Simulation summary

Calculations on Ru substituting for Ti in 1T-TiS2 (P-3m1) (1 in 9) with GGA-PBEsol (remark: doubtful: the moment doesn't fit the electron count, so bands are partly filled on this k-mesh) yield a M_tot per cell of 0.984 μ_B and a largest on-site spin moment of 0.462 μ_B.
With OFR2, we obtain for neutral palladium on the magnesium site in HfMgPd2 (No. 194) (32 atoms per supercell, pure elements as reference) (remark: doubtful: it includes the strain energy of another functional's geometry) a ΔEf of 0.16 eV.
With vdW-DF2, we obtain for arsenic at the selenium position in AgIn5S4Se4 (No. 111) (1 out of 8) (remark: doubtful: the k-mesh, or the interpolation on it, may be too coarse) a M_tot per cell of 0.286 μ_B and a largest on-site spin moment of 0.069 μ_B.
Calculations on Al2MoRh3 (No. 123) with GGA-PBEsol yield a density of states within about 0.4 eV of the Fermi energy of 0.450 states/eV per atom.
Calculations on HfZr2CoNi2Al3 (Amm2) with GGA-PBEsol yield a calculated band gap of 0.00 eV.
Calculations on a neutral missing astatine atom (next to 3 K and 3 Rb) in At3KRb2 (No. 164) (supercell size: 24 atoms) with r2SCAN meta-GGA (remark: doubtful: the moment doesn't fit the electron count, so bands are partly filled on this k-mesh) yield a M_tot per cell of 0.889 μ_B and a largest on-site spin moment of 0.024 μ_B.
With HSE06 hybrid DFT, we obtain for Co4Cu3Ni6Pt (No. 1) a calculated band gap of 0.00 eV.
With r2SCAN meta-GGA, we obtain for the Ba2Se3(010) surface (No. 36) (17.6 Å slab) (remark: doubtful: it includes the strain energy of another functional's geometry) a surface formation energy of 0.37 J m-2.
With GGA-PBEsol, we obtain for a neutral missing phosphorus atom in HfNi4P2 (No. 136) (28 atoms per supercell, pure elements as reference) a ΔEf of 3.53 eV.
Calculations on Ag2SrZn2 (No. 129) with PET-OMat-S (machine-learned potential) (remark: without LO-TO splitting) yield a highest-frequency Γ mode without LO–TO splitting of 163 cm^-1.
Calculations on antimony at the arsenic position (next to 1 As and 3 Re) in As7Re3 (No. 229) (1 out of 28) with GGA-PBEsol yield a substitution energy of 0.48 eV.
With HSE03, we obtain for the As4BGa2In(11-20) surface (No. 160) (5.9 Å slab) a calculated minimum direct band gap of 0.528 eV.